Simulation summary

## BaPt3As (space group C2/c), substitutional palladium impurity at the platinum site (Pd_Pt) (9-fold site), on 1 of 18 sublattice sites
BEEF-vdW results
density of states N(E) averaged over approximately EF ± 0.4 eV: 0.469 states/eV per atom

## YB6 (yttrium hexaboride) (space group Pm-3m), substitutional cadmium impurity at the yttrium site (Cd_Y), on 1 of 8 sublattice sites
DFT (PBEsol) results
density of states N(E) averaged over approximately EF ± 0.4 eV: 0.131 states/eV per atom

## La2AuCu2 (space group P4/mbm)
mBEEF results
density of states N(E) averaged over approximately EF ± 0.4 eV: 0.738 states/eV per atom

## TiNbC (space group R3m), P substituting for C (site 2 of 2), 1 in 8
DFT-LDA results
density of states N(E) averaged over approximately EF ± 0.4 eV: 0.672 states/eV per atom